Calculated properties

| Crystal | Symmetry | System | measured | Method | Calculated band gap Eg [eV] |
|---|---|---|---|---|---|
| Zn4PbGeO8 | #216 | - | - | WC | 0.22 |
| SrAg2Al | #160 | fixed SrAg2Zn cell | - | GGA-PBEsol | 0.00 |
| C49 HfSi2 | Cmcm | - | band gap 0 eV (metallic, no gap) | HSEsol | 0.00 |
| ordered Nb2Te0.25Se0.75 | #107 | - | - | r2SCAN+D3(BJ)-ATM | 0.00 |
| MgAgP | #129 | - | - | GGA-PBEsol | 0.00 |
| CaZn2P2 | #164 | - | - | RS-DDH | 1.36 |
| ordered Mg0.2Hg0.8Se0.4Te0.6 | #119 | - | - | HSE | 0.23 |
| moganite (SiO2) | - | - | SiO2 (amorphous, fused silica): band gap 9.0 eV (298 K) | HSE | 7.77 |
| MgPd5 | #189 | fixed RuPd5 cell | - | HSEsol | 0.00 |
| ordered In0.25Al0.75P0.5Sb0.5 | #160 | - | - | GGA-PBEsol | 0.45 |
| HP1-SiS2 | - | - | - | GLLB-SC | 5.51 |
| PNO | #24 | (010) biaxial strain, ε = -1% | - | DFT-LDA | 5.01 |